First-principles data

At the HSE06 level, AuScO2 (P6_3/mmc, hexagonal) shows a net magnetic moment of 0.00 μB per atom.
According to r2SCAN, the Na2Ca(CO3)2 (101) surface (P-4, tetragonal) (remark: may be polar) has a surface energy of 0.60 J/m².
According to r²SCANh, NdSmO2Br2 (Pmma) has a formation energy of -3.24 eV per atom.
At the r²SCAN+rVV10 level, the (001) surface of Cs4Bi2O5 (P-1) shows a surface energy of 0.24 J/m².
At the r2SCAN level, the (010) surface of Mg9Be (Pmmn) (remark: on (010), next to Be and Mg) shows an energy of H2's fragments side by side in r2SCAN of -0.43 eV.
According to HSEsol, ZnIn2F6 (Pnma, orthorhombic) has a net magnetic moment of 0.00 μB per atom.
At the r2SCAN level, La3InO6 (Cmc2_1, orthorhombic) shows a density of 6.33 g/cm³, an energy above competing phases of 29 meV/atom and a cohesive energy of 6.33 eV/atom.
At the r2SCAN level, a dilute Cu impurity in Zr4C3 (I4_132, cubic) shows a heat of solution of Cu of 2.08 eV, a heat of solution of Cu at saturation of 2.25 eV, a change of volume by one atom of Cu of 9.6 Å³ and an excess of the heat at saturation over that from the element of 0.16 eV.
According to r2SCAN, the (11-20) surface of BeWN2 (R3m) has an ionization potential of 4.22 eV.
According to r2SCAN, the Ta2Ru4SnGe (111) surface (P4/mmm, tetragonal) has a surface energy of 2.12 J/m².
According to HSE06, Cs2ZnSnSe4 (C2/c, monoclinic) has a calculated band gap of 1.90 eV.
According to r2SCAN, the ScZr2C2N (001) surface (Immm, orthorhombic) has a work function of 3.75 eV.